Simulation summary

We ran PET-OMat-S (machine-learned potential) on NiCuAl (I4mm) and found that its lowest Γ-point phonon frequency excluding acoustic modes (imaginary reported as negative) is 194.4 cm⁻¹.
We ran DFT (PBE) on CaZn3S4 (calcium zinc sulfide) (Amm2, #38) and found that its lowest Γ-point phonon frequency excluding acoustic modes (imaginary reported as negative) is 34.09 cm⁻¹, its average ε∞ is 5.177 and its mean long-wavelength refractive index is 2.275.
When SrSnO3 (strontium tin oxide) (P4/mmm, #123) (lattice fixed to that of SrTiO3) is calculated with DFT (PBEsol), the lowest Γ-point phonon frequency excluding acoustic modes (imaginary reported as negative) is 127.9 cm⁻¹.
When 1T-SnSSe (+2.4% (0001) biaxial strain, out-of-plane dimension fixed) is calculated with PBE+D3(BJ), the lowest Γ-point phonon frequency excluding acoustic modes (imaginary reported as negative) is 137.8 cm⁻¹.
When ordered InAs0.5Sb0.5 (P3m1, #156) ((0001) plane strained biaxially by +1%) is calculated with SevenNet-l3i5 (machine-learned potential), the lowest Γ-point phonon frequency excluding acoustic modes (imaginary reported as negative) is 39.25 cm⁻¹.
When ordered HgSe0.5Te0.5 (R3m, #160) is calculated with DFT (PBE), the lowest Γ-point phonon frequency excluding acoustic modes (imaginary reported as negative) is 18.92 cm⁻¹.
When Sr2AlNbO6 (strontium aluminum niobium oxide) (P4/mmm, #123) is calculated with SevenNet-l3i5 (machine-learned potential), the lowest Γ-point phonon frequency excluding acoustic modes (imaginary reported as negative) is -38.03 cm⁻¹.
In the lab, BaCl2 (α, Pnma) shows a refractive index of 1.736. When BaCl2 (barium chloride) (P-62m, #189) is calculated with PBE+D3(BJ), the lowest Γ-point phonon frequency excluding acoustic modes (imaginary reported as negative) is 39.02 cm⁻¹, the average ε∞ is 3.297, the mean long-wavelength refractive index is 1.816 and the refractive index difference ne − no is -0.024.
When NbTaTi6Si8 (niobium tantalum titanium silicide) (Pmm2, #25) is calculated with SevenNet-l3i5 (machine-learned potential), the lowest Γ-point phonon frequency excluding acoustic modes (imaginary reported as negative) is -49.71 cm⁻¹.
We ran r2SCAN meta-GGA on tetragonal Sr2MgWO6 ((001) plane strained biaxially by -3%) and found that its lowest Γ-point phonon frequency excluding acoustic modes (imaginary reported as negative) is 113.2 cm⁻¹, its average ε∞ is 4.082, its mean long-wavelength refractive index is 2.020 and its refractive index difference ne − no is 0.019.
When intermetallic PtPdFe2 (C2/m, #12) is calculated with SevenNet-0 (machine-learned potential), the lowest Γ-point phonon frequency excluding acoustic modes (imaginary reported as negative) is 91.83 cm⁻¹.
We ran GFN1-xTB (tight binding) on SiGe (Pmna) (-1% biaxial strain in the (001) plane) and found that its lowest Γ-point phonon frequency excluding acoustic modes (imaginary reported as negative) is 63.74 cm⁻¹.
When RbO3Cl (R3m) is measured, the refractive index is 1.572 (at 589 nm, in the basal plane). We ran DFT (PBE) on RbO3Cl (R3m) and found that its lowest Γ-point phonon frequency excluding acoustic modes (imaginary reported as negative) is 71.49 cm⁻¹, its average ε∞ is 2.298, its mean long-wavelength refractive index is 1.516 and its refractive index difference ne − no is -0.120.
When Pb2TiSnO6 (Pmm2) is calculated with DFT (PBE), the lowest Γ-point phonon frequency excluding acoustic modes (imaginary reported as negative) is -30.05 cm⁻¹, the average ε∞ is 6.268 and the mean long-wavelength refractive index is 2.504.
When marcasite-type RuAs2 (Pnnm, #58) (+2.4% (001) biaxial strain, out-of-plane dimension fixed) is calculated with DFT (PBEsol), the lowest Γ-point phonon frequency excluding acoustic modes (imaginary reported as negative) is 123.2 cm⁻¹.
When ordered W0.5Mo0.5 (Cmmm, #65) is calculated with r2SCAN meta-GGA, the lowest Γ-point phonon frequency excluding acoustic modes (imaginary reported as negative) is 142.4 cm⁻¹.
When As2 Ga3 P1 (I-4m2, #119) (lattice fixed to that of Al3PAs2) is calculated with DFT (PBE), the lowest Γ-point phonon frequency excluding acoustic modes (imaginary reported as negative) is 72.59 cm⁻¹.
When intermetallic RuCoAl2 (Fm-3m, #225) (ε_[111] = -0.8%, uniaxial) is calculated with PET-OMat-S (machine-learned potential), the lowest Γ-point phonon frequency excluding acoustic modes (imaginary reported as negative) is 209.7 cm⁻¹.
When In2Ga2AlSb5 (indium gallium aluminum antimonide) (Imm2, #44) is calculated with PBE+D3(BJ), the lowest Γ-point phonon frequency excluding acoustic modes (imaginary reported as negative) is 36.72 cm⁻¹.
We ran PET-MAD-S 1.6 (machine-learned potential) on Cd1 Hg1 S1 Se1 (R3m, #160) (-3% (0001) biaxial strain, out-of-plane dimension fixed) and found that its lowest Γ-point phonon frequency excluding acoustic modes (imaginary reported as negative) is 19.69 cm⁻¹.
We ran r2SCAN meta-GGA on NaAuTe (P63/mmc) (+1% uniaxial strain along [0001]) and found that its lowest Γ-point phonon frequency excluding acoustic modes (imaginary reported as negative) is 20.20 cm⁻¹.
We ran PET-OMat-S+D3(BJ) (machine-learned potential) on ordered Ge0.5Si0.5C (P6_3mc, #186) and found that its lowest Γ-point phonon frequency excluding acoustic modes (imaginary reported as negative) is 121.5 cm⁻¹.
We ran PET-OMat-S (machine-learned potential) on a nanosheet of CaCdCl4 (calcium cadmium chloride) and found that its lowest Γ-point phonon frequency excluding acoustic modes (imaginary reported as negative) is 52.07 cm⁻¹.
We ran MACE-MPA-0 (machine-learned potential) on As1 Li2 Mg1 O8 P1 Sr1 (P3, #143) and found that its lowest Γ-point phonon frequency excluding acoustic modes (imaginary reported as negative) is 43.58 cm⁻¹.
When Ni1 Sb1 Te4 (P2/m, #10) is calculated with PBE+D3(BJ), the lowest Γ-point phonon frequency excluding acoustic modes (imaginary reported as negative) is 67.37 cm⁻¹.
When intermetallic AgAl (P-6m2, #187) ((0001) plane strained biaxially by +1.6%) is calculated with EAM (force field) (remark: doubtful: it relaxed to a cell whose proportions differ from the given one's by over 8%), the lowest Γ-point phonon frequency excluding acoustic modes (imaginary reported as negative) is 82.03 cm⁻¹.
We ran DFT (PBEsol) on NaAgSe (sodium silver selenide) (P4/nmm, #129) and found that its lowest Γ-point phonon frequency excluding acoustic modes (imaginary reported as negative) is 38.22 cm⁻¹.
When Mg1 O3 Si1 (C2/m, #12) (ε_[010] = +0.75%, uniaxial) is calculated with rigid-ion Morse (force field), the lowest Γ-point phonon frequency excluding acoustic modes (imaginary reported as negative) is 152.6 cm⁻¹.
We ran DFT-LDA on TlTcO4 (I41/a) and found that its lowest Γ-point phonon frequency excluding acoustic modes (imaginary reported as negative) is 50.07 cm⁻¹.
When ordered Cd0.5Hg0.5Se (P3m1, #156) is calculated with DFT (PBE), the lowest Γ-point phonon frequency excluding acoustic modes (imaginary reported as negative) is 27.83 cm⁻¹.
We ran WC on β-PbO2 (P4_2/mnm, #136) (ε_[110] = +1.6%, uniaxial) and found that its lowest Γ-point phonon frequency excluding acoustic modes (imaginary reported as negative) is -76.87 cm⁻¹.
We ran DFT (PBEsol) on intermetallic V2ReRu (Fm-3m, #225) and found that its lowest Γ-point phonon frequency excluding acoustic modes (imaginary reported as negative) is 160.9 cm⁻¹.